Calculated properties

BEEF-vdW gives a (0001) slab of Ti6Bi2N (ca. 14 Å thick, in the ordered crystal's own setting, outermost Bi sites occupied by Sb) (remark: doubtful) a work function of 4.03 eV.
PBEsol+U predicts that the point defect Er_{Ti} in β-Ti3Au (Pm-3n, cubic) (1 of 24 replaced) has an average DOS within approximately ±0.4 eV of the Fermi level of 1.216 states/eV per atom, a spin polarisation in the vicinity of the Fermi level of -5.90 %, a total magnetization of the cell of 2.557 μ_B and a largest single-site spin moment (m_max) of 2.365 μ_B.
GW (G0W0@r2SCAN) gives GaAlBN3 (Cc) a computed largest energy gap near the Fermi level of 5.625 eV and a computed energy of the lowest unoccupied state relative to the highest occupied state of 5.625 eV.
PET-OMat-S (machine-learned potential) gives the point defect Be_{Li} in ferroelectric lithium tantalate (1 of 8 replaced) a ΔE_sub of 0.53 eV.